Calculated properties

PBE+SOC gives ordered In0.5Al0.5Sb (P-4m2) an average volume per atom of 33.2 Å3/atom.
DFT-r2SCAN gives TiSiC2 (P-4m2) an average volume per atom of 11.7 Å3/atom.
SevenNet-0 (machine-learned potential) gives GdRu2Ge2 (I4/mmm) an average volume per atom of 18.3 Å3/atom.
DFT-PBE gives KLaZr2O6 (Pmm2) (pressurized to 4 GPa) an average volume per atom of 14.1 Å3/atom.